Computed values

Formula; System; Functional; Energy of formation [eV]
1T-LiTiS2; neutral Li-on-Ti antisite, vs. pure elements, 36 atoms/cell; PBEsol; 1.35